First-principles data

compound & space group & method & bulk modulus K [GPa] \\
\hline
Tl$_2$Sb$_3$Te$_6$ & R$\bar{3}$m, no. 166 & r2SCAN+rVV10 & 35 \\